Within DFT-LDA, Al2B3As3Sb2 (Imm2) (at 16 GPa) is found to have a DOS within ~0.2 eV of EF of 0.224 states/eV per atom. SnMoS₃Te (P3m1) was studied in rVV10, where its DOS within ~0.2 eV of EF equals 0.179 states/eV per atom. Within DFT-LDA, Co2NiAl3 (P4/mmm) is found to have a DOS within ~0.2 eV of EF of 0.593 states/eV per atom. InVSe₂ (P-6m2) was studied in GGA-PBEsol, where its DOS within ~0.2 eV of EF equals 0.509 states/eV per atom, its mean Fermi speed equals 3.582 10⁵ m/s, its Voigt–Reuss–Hill shear modulus equals 26.81 GPa, its E_VRH equals 69.52 GPa, its elastic modulus C11 equals 125.4 GPa and its elastic modulus C12 equals 41.04 GPa. Ta₂S₅ (C2/m) was studied in GGA-PBEsol, where its DOS within ~0.2 eV of EF equals 0.046 states/eV per atom, its Voigt–Reuss–Hill shear modulus equals 15.05 GPa, its E_VRH equals 39.39 GPa, its Poisson's ratio νH in the Hill approximation equals 0.308, its longitudinal wave velocity of the polycrystalline aggregate equals 3.577 km s⁻¹ and its vt (polycrystal) equals 1.883 km s⁻¹. AlGa₃N₃Sb (Cm) was studied in GGA-PBEsol, where its DOS within ~0.2 eV of EF equals 0.180 states/eV per atom. YNi2B2C (I4/mmm) (-1.2% biaxial strain in the (100) plane) was studied in HSE06 hybrid DFT, where its DOS within ~0.2 eV of EF equals 0.354 states/eV per atom. Within DFT-LDA, BaCrF6 (R-3m) (at 12 GPa) is found to have a DOS within ~0.2 eV of EF of 0.833 states/eV per atom, a spin polarization near EF of 100 % and a largest local magnetic moment (spin contribution) of 1.753 μB. MgYGaSn (Pmmm) was studied in WC, where its DOS within ~0.2 eV of EF equals 0.417 states/eV per atom and its mean Fermi speed equals 6.770 10⁵ m/s. Within r2SCAN meta-GGA, EuSb₂O₄I (P4/mmm) is found to have a DOS within ~0.2 eV of EF of 0.389 states/eV per atom, a spin polarization near EF of 71.81 % and a largest local magnetic moment (spin contribution) of 6.128 μB. HfTiMoCo (P4mm) (on the lattice of HfTiMoPt) was studied in PBEsol+SOC, where its DOS within ~0.2 eV of EF equals 0.994 states/eV per atom, its largest local magnetic moment (spin contribution) equals 0.655 μB and its maximum absolute site-resolved orbital moment m_orb equals 0.055 μB. Within r2SCAN meta-GGA, V₈N (Fm-3m) is found to have a DOS within ~0.2 eV of EF of 1.391 states/eV per atom. AgCuAl (I4mm) was studied in LDA (VWN), where its DOS within ~0.2 eV of EF equals 0.226 states/eV per atom and its mean Fermi speed equals 10.97 10⁵ m/s. Within HSE06 hybrid DFT, Cr₃N₂ (R-3m) is found to have a DOS within ~0.2 eV of EF of 0.447 states/eV per atom. Within DFT-LDA, SrRu₂As₂ (I4/mmm) is found to have a DOS within ~0.2 eV of EF of 0.323 states/eV per atom. Within r2SCAN meta-GGA, ordered Sc₂In₀.₅Al₀.₅ (P-6m2) is found to have a DOS within ~0.2 eV of EF of 1.259 states/eV per atom. Within WC, YZrIn₂ (Fm-3m) is found to have a DOS within ~0.2 eV of EF of 1.226 states/eV per atom and a mean Fermi speed of 2.839 10⁵ m/s. Ti₄Mg₃ (P6/mmm) (on the lattice of Ti4Al3) was studied in rMS-RPBEl, where its DOS within ~0.2 eV of EF equals 1.406 states/eV per atom. BiIn (P4/mmm) was studied in GGA-PBEsol, where its DOS within ~0.2 eV of EF equals 0.559 states/eV per atom and its mean Fermi speed equals 9.590 10⁵ m/s. Rb (Fddd) was studied in HSE06 hybrid DFT, where its DOS within ~0.2 eV of EF equals 0.836 states/eV per atom and its mean Fermi speed equals 6.968 10⁵ m/s. Zr2Ru3PtSi3 (Amm2) was studied in r2SCAN meta-GGA, where its DOS within ~0.2 eV of EF equals 0.551 states/eV per atom. Within DFT-LDA, Sr₂AuZn (R3m) is found to have a DOS within ~0.2 eV of EF of 0.727 states/eV per atom and a mean Fermi speed of 4.690 10⁵ m/s. SrCo₂Si₂ (I4/mmm) (on the lattice of SrCo2Ge2) was studied in DFT-LDA, where its DOS within ~0.2 eV of EF equals 0.709 states/eV per atom. Within HSE06 hybrid DFT, BAl₃N₂As₂ (P3m1) is found to have a DOS within ~0.2 eV of EF of 0.095 states/eV per atom. Within r2SCAN meta-GGA, La4SnSe3 (I4/mmm) is found to have a DOS within ~0.2 eV of EF of 0.438 states/eV per atom. AgMnO2 (C2/m) was studied in PBEsol+SOC (remark: not the ground state), where its DOS within ~0.2 eV of EF equals 0.115 states/eV per atom, its largest local magnetic moment (spin contribution) equals 3.594 μB and its maximum absolute site-resolved orbital moment m_orb equals 0.005 μB. AuGaSn (F-43m) was studied in MS-B86bl, where its DOS within ~0.2 eV of EF equals 0.315 states/eV per atom and its mean Fermi speed equals 11.03 10⁵ m/s. TaAg2Al3 (P4mm) was studied in r2SCAN meta-GGA, where its DOS within ~0.2 eV of EF equals 0.408 states/eV per atom, its polarization-averaged intraband plasma energy equals 5.045 eV, its basal-plane Drude plasma energy ħω_p equals 5.536 eV, its bare c-axis plasma frequency ωp,c equals 3.881 eV, its bulk resistivity × MFP, directional mean equals 12.69 10⁻¹⁶ Ω m² and its basal-plane ρλ equals 10.85 10⁻¹⁶ Ω m². Within AM05, VIr₂Zn (P4/mmm) (+1% biaxial strain in the (001) plane) is found to have a DOS within ~0.2 eV of EF of 0.753 states/eV per atom, a mean Fermi speed of 4.971 10⁵ m/s, a ΔE vs. the undeformed cell of 2.062 meV atom⁻¹ and an average in-plane normal stress (+ tensile, − compressive) of 2.578 GPa. Pt₆Ge₂Si (P-62m) was studied in WC, where its DOS within ~0.2 eV of EF equals 0.216 states/eV per atom. Within r2SCAN+rVV10, VSnO₂ (R-3m) is found to have a DOS within ~0.2 eV of EF of 0.343 states/eV per atom, a mean Fermi speed of 4.335 10⁵ m/s, a spin polarization near EF of 73.42 % and a largest local magnetic moment (spin contribution) of 1.657 μB. Within N12, PdPt₃Zn₄ (P4/mmm) is found to have a DOS within ~0.2 eV of EF of 0.190 states/eV per atom.